Calculated properties

compound & space group & functional & mean first-shell distance at the Al site [Å] \\
\hline
Cu2Al2SO3 & Cm & DFT-r2SCAN & 1.928 \\